First-principles data

| compound | symmetry | system | functional | density-of-states mass of the electrons in HSE06 [mₑ] |
|---|---|---|---|---|
| Mg2Zn2InNS4 | Pca21 | carriers: electrons | HSE06 with spin-orbit coupling where it matters, at 300 K | 0.36 |
| In4GaN5 | P21 | carriers: electrons | HSE06 with spin-orbit coupling where it matters, at 300 K | 0.09 |
| Mg3Zn2In5N5S5 | Pmc21 | carriers: electrons | HSE06 with spin-orbit coupling where it matters, at 300 K | 0.23 |
| Cd6OS5 | P-4m2 | - | HSE06 with spin-orbit coupling where it matters, at 300 K | 0.17 |
| Mg2ZnSeS2 | Cmc21 | - | HSE06 with spin-orbit coupling where it matters, at 300 K | 0.23 |